DFT results

Q: What does r2SCAN ΔSCF on r2SCAN+rVV10 geometries give for a surface N atom (bonded to 2 Al, and to C of the adsorbate; 0.1 Å above the adsorbate-free surface's top heavy atom; one of 2 alike) beside reacted hexafluorobutadiene (split into 3 × F (on Al) and C4F3 (on Al and N)) on pristine AlN (10-10) facet (adsorbate coverage of 1.08 per nm²) (remark: its lab check passed, but had no case like this; other products may be lower)?
A: The N 1s BE (vs. E_vac of the adsorbate-free surface, one-point calibration to experiment) is 403.15 eV, the N 1s chemical shift referenced to the substrate's own N 1s line is 2.04 eV, the N 1s initial-state shift vs. the substrate line is 1.58 eV and the core-hole screening contribution to the N 1s BE shift relative to the substrate signal is 0.46 eV.